formula  case  method  remark  result
α-cristobalite SiO2 (101) with silanol number αOH = 4.9 nm⁻² (single silanols)  C atom (in C2H2; bonded to H and C, and to O of the surface) of reacted C2H2 (turned into C2H3O (with OH from the slab, on Si)), coverage 0.61 per nm²  HSE06 ΔSCF on r2SCAN+rVV10 geometries  its lab check passed, but had no case like this; other products may be lower  C 1s binding energy (referenced to the vacuum level of the adsorbate-free surface, calibrated to one measured line) 292.28 eV
amorphous InGaZnO4 of low density (4.75 g/cm³)  Zn atom (bonded to 4 O; 3.78 Å from the defect) at an O vacancy (charge 0; the missing O was bonded to 3 In and 1 Ga; nearest metals In at 2.0 Å, Ga at 2.0 Å, In at 2.2 Å, In at 2.5 Å and Zn at 3.5 Å)  HSE06 on r2SCAN geometries  such values missed their lab check; a learned potential made the glass  ⁶⁷Zn quadrupolar coupling constant C_Q 30.9 MHz
amorphous In-Ga-Zn oxide (In:Ga:Zn = 2:2:1)  O atom (neighbours Ga at 1.81 Å (which has 4 O), Ga at 1.84 Å (4 O), In at 2.20 Å (6 O); 2.38 Å from the defect) at interstitial H (charge -1; as H on metal; nearest metals In at 1.7 Å, Ga at 2.5 Å, Ga at 2.6 Å, Ga at 3.3 Å and Ga at 3.3 Å)  LAK ΔSCF on r2SCAN geometries  not checked against measurements; a learned potential made the glass; the structure isn't a minimum in HSE06; usually not the lowest form at this charge; without the cell's charged background, about 0.2 eV higher per unit of positive charge  oxygen 1s core-level binding energy minus its mean value in the film without defects -0.03 eV
one Rh atom on an ideal, vacancy-free GaSe ML membrane (freestanding)  -  r2SCAN+rVV10  this method missed its lab check  adsorption energy at the most stable site, relative to the isolated atom (positive = bound) 5.01 eV; transition-state energy relative to the isolated atom, for passage through the sheet -2.64 eV; energy change on moving one Rh atom from the bulk to its most stable site 0.77 eV; transition-state energy of through-layer migration, bulk rhodium as reference 3.15 eV